Simulation summary

[DFT-r2SCAN] Al2 Au3 Pd1 Zr2 [P3m1]: D(EF) = 0.49 per eV per atom
[DFT-r2SCAN] K3 O8 P2 Tm1 [P21/m]: C44 = 39.1 GPa, C55 = 34.6 GPa, C66 = 25.4 GPa, C15 = 2.3 GPa, C25 = 4.3 GPa, C35 = 6.2 GPa
[DFT-r2SCAN] Ag2 Ba1 Ga1 Sn1 [Imm2]: calculated band gap Eg = 0.00 eV
[DFT-r2SCAN] aluminium orthovanadate [I-4]: nearest-neighbour V–O distance = 1.70 Å, nearest-neighbour Al–O distance = 1.75 Å
[r²SCAN+rVV10] La8As4P3S [R-3m]: C11 = 135 GPa, C12 = 40.2 GPa, C13 = 53.9 GPa, C33 = 121 GPa, C44 = 61.1 GPa, C14 = -19.2 GPa
[DFT-r2SCAN] Al2 Ba2 Sn5 [P4/mmm]: zz component of the Al electric-field-gradient tensor in its principal axis system = -1.11 ×10²¹ V/m², electric field gradient asymmetry η at the aluminum nucleus = 0.00, magnitude of the Al quadrupole coupling constant = 3.94 MHz, highest zero-field quadrupole resonance frequency of the Al nuclei = 1.18 MHz
[r²SCAN+rVV10] Cs5IF4 [C2/m]: energy spacing of the two uppermost valence bands = 0.83 eV
[r²SCAN+rVV10] La2 Se4 Y1 [Cmcm]: absorption cross section per unit volume of a small sphere in water from 400 to 700 nm = 3.8 μm²/μm³, absorption cross section per unit volume of a small sphere in water from 700 to 1350 nm = 9.1 μm²/μm³
[DFT-r2SCAN] Ge1 Pt9 Ti2 [P4/mmm]: occupation n_4p per Ge atom = 2.6, occupied Ge 4p band centre relative to EF = -5.53 eV
[r²SCAN+U] Co1 K2 O4 Pb1 [I-4]: magnetic polarization J = 0.26 T
[r²SCAN+SOC] Cl2 O2 Pb2 Zn1 [C2/m]: SOC-induced valence-band spin splitting = 0.00 meV, valence-band spin-splitting coefficient α = 0.00 eV Å, spin splitting of the conduction band = 0.00 meV, SOC-induced spin-splitting parameter α (conduction band) = 0.00 eV Å
[r²SCAN+rVV10] Cd1 Mg1 Se2 [Pc]: average Bader volume per Mg atom = 6.9 Å³, average Bader volume per Cd atom = 21.3 Å³, average Bader volume per Se atom = 37.9 Å³
[DFT-r2SCAN] As2 Ni3 Sr1 [C2/m]: L* = 73, CIE a* = -1, CIELAB b* = 5, C* value in CIELAB color space = 5
[DFT-r2SCAN] Cu1 Fe5 [Cmmm]: reflectance at 450 nm = 50 %, reflectance at 550 nm = 54 %, reflectance at 633 nm = 56 %, reflectance at 650 nm = 57 %
[DFT-r2SCAN] Ge2 La3 Pd4 [C2/m]: real dielectric function ε1(633 nm) = -4.9, imaginary dielectric function ε2(633 nm) = 13
[DFT-r2SCAN] Cd1 Cs2 F5 Rb1 [Immm]: E_above_hull = 45 meV atom⁻¹, cohesive energy per atom = 3.60 eV/atom, ρ = 4.68 g/cm³
[DFT-r2SCAN] Al1 As2 Ni7 [I4/mmm]: unscreened Drude ħω_p = 4.33 eV, smallest principal Drude plasma energy ħω_p = 4.08 eV, energy of the lowest plasmon mode = 19.36 eV, plasmonic figure of merit −ε′/ε″ at 633 nm = 0.50, solar absorptance at zero transmittance = 36 %, visible light transmittance of a 10 nm film = 26 %
[DFT-r2SCAN] Sr7Au5 [C2/m]: average Bader volume per Sr atom = 24.1 Å³, average Bader volume per Au atom = 50.3 Å³
[DFT-r2SCAN] Al5 Au2 Y1 [Immm]: real dielectric function ε1(633 nm) = 1.1, imaginary dielectric function ε2(633 nm) = 34
[DFT-r2SCAN] Al3 Ba2 Ga1 Zn4 [P-4m2]: occupation n_5p per Ba atom = 6.0, occupied Ba 5p band centre relative to EF = -13.23 eV, occupation n_3d per Zn atom = 10, occupied Zn 3d band centre relative to EF = -7.29 eV, occupation n_4s per Ga atom = 1.5, occupied Ga 4s band centre relative to EF = -5.85 eV
[DFT-r2SCAN] Pt6 Sc5 Ti1 [Immm]: interband ε2 at 0.5 eV = 51, interband ε2 at 0.75 eV = 25, interband ε2 at 1 eV = 21, interband ε2 at 1.25 eV = 18, interband ε2 at 1.5 eV = 13, interband ε2 at 2 eV = 9.0
[r²SCAN shifted to the HSE06 gap] Al2 Os1 [I4/mmm]: calculated blueshift of the absorption onset from the bandgap = 1.12 eV, direct absorption edge (α = 10 μm⁻¹) = 2.59 eV, linear absorption coefficient (direct transitions, 589 nm) = 0.93 per μm, ideal solar cell efficiency η (thickness L = 0.5 μm, direct absorption) = 7.4 %
[DFT-r2SCAN] As1 Sc4 Se2 Sn1 [P2/m]: average Bader volume per Sc atom = 11.7 Å³, average Bader volume per Sn atom = 35.0 Å³, average Bader volume per As atom = 31.2 Å³, average Bader volume per Se atom = 30.7 Å³
[DFT-r2SCAN] Ga3 Li3 Rh2 [R3m]: real dielectric function ε1(633 nm) = -8.0, imaginary dielectric function ε2(633 nm) = 9.6